ordered Ge₁.₅Sn₁.₅N₄ (space group P6̄, #174), (0001)-plane biaxial strain: +1.2% by HSE06@PBE → calculated band gap 1.55 eV
SrSnBr4 (space group P4/nmm) by rev-vdW-DF2 → calculated band gap 2.41 eV